Simulation summary

| compound | symmetry | functional | bulk modulus B [GPa] |
|---|---|---|---|
| Hf3VRh4 | I4/mmm | PET-OMat-S (machine-learned potential) | 181 |